First-principles data

crystal  system  theory  ground-state direct-exciton binding energy [eV]  lowest optically allowed excitonic transition energy [eV]  refractive index at 589 nm including excitonic effects  experimental value
ilmenite-type LiNbO3  ε_[1-100] = +2.25%, uniaxial  G0W0+BSE  0.973  5.362  2.105  unstrained LiNbO3 (R3c): refractive index = 2.2 (average index)